## In3AlGa2S2Se4 (Cm)
PBEsol+D3(BJ) results
remark: doubtful: it includes the strain energy of another functional's geometry
mixing energy relative to In3Ga3S2Se4 and In3Al3S2Se4 in the Cm structure: 4.598 meV/atom